Crystal & Symmetry & Theory & Density of states within about 0.4 eV of the Fermi level [states/eV per atom] \\
\hline
Nb8Co4SnSb3 & Cm & PBEsol & 0.871 \\